First-principles data

r²SCAN predicts that Na₂PdTeO₆ [P3̄1c] has a hole effective mass in the ab plane of 4.3 mₑ and a c-axis hole mass mh,c of 12 mₑ. r2SCAN+U gives VO₂ [C2/m] a hole eff. mass (b direction) of 0.66 mₑ, a m* of holes at 19° from the normal to (100) of 1.6 mₑ and a m* of holes at 19° from the c-axis of 4.2 mₑ. r2SCAN+rVV10 predicts that C11H10F2O2 [P-1] has a mh* (∥ a) of 0.90 mₑ and an effective mass of holes at an angle of 28° to [011̄] of 32 mₑ. r2SCAN+rVV10 predicts that NaBa₂LaS₄ [P2/m] has a hole effective mass along [101] of 1.1 mₑ, a hole eff. mass (b direction) of 1.3 mₑ and a hole effective mass along [101̄] of 5.7 mₑ. r²SCAN gives ScMoO₄Br [C2/m] a hole eff. mass (b direction) of 2.1 mₑ and a mh* (∥ a) of 6.0 mₑ. r²SCAN gives RbCaP3O9 [P-6c2] a hole effective mass in the ab plane of 14 mₑ and a c-axis hole mass mh,c of 1.9 mₑ. r2SCAN+U+rVV10 predicts that NaBiCoCl₆ [P3̄1c] has a hole effective mass in the ab plane of 8.6 mₑ and a c-axis hole mass mh,c of 10 mₑ. r2SCAN+rVV10 gives SiNCl [Pca2₁] a hole eff. mass (b direction) of 3.0 mₑ, a mh* (∥ a) of 3.7 mₑ and a c-axis hole mass mh,c of 6.0 mₑ. r²SCAN predicts that Li2BeCl4 [I-42m] has a hole effective mass in the ab plane of 4.4 mₑ and a c-axis hole mass mh,c of 10 mₑ. r²SCAN gives Na₄OsH₆ [R3̄c] a hole effective mass in the ab plane of 11 mₑ and a c-axis hole mass mh,c of 7.2 mₑ. r2SCAN+U gives CsMnPO3F3 [P21] a mh* (∥ a) of 4.3 mₑ, a hole eff. mass (b direction) of 26 mₑ and an effective mass of holes along c* of 37 mₑ. r2SCAN+U gives MnInF₃ [Ama2] a hole eff. mass (b direction) of 1.2 mₑ, a mh* (∥ a) of 1.8 mₑ and a c-axis hole mass mh,c of 3.5 mₑ. r²SCAN gives CsRhMo₂O₈ [P3̄m1] a hole effective mass in the ab plane of 1.8 mₑ. r²SCAN gives InMo₂O₇F [P2/c] a mh* (∥ a) of 0.98 mₑ and a c-axis hole mass mh,c of 4.8 mₑ. r²SCAN gives raspite (PbWO₄) [P2₁/c] a m* of holes at 22° from the normal to (100) of 0.47 mₑ, an effective mass of holes at an angle of 3° to [101̄] of 1.3 mₑ and a hole eff. mass (b direction) of 2.7 mₑ. r²SCAN gives BaCa3Si10O6N12 [P1] a hole effective mass at 16° from the normal to the ac plane of 0.87 mₑ and a mh* (∥ a) of 4.4 mₑ.